ZrTi5N6 in C2/m, under biaxial strain of -1% in the (001) plane
functional: DFT-r2SCAN
distance from N to its farthest first-shell neighbor: 2.200 Å
lattice strain Δd/d0 of the (001) planes: 0.716 %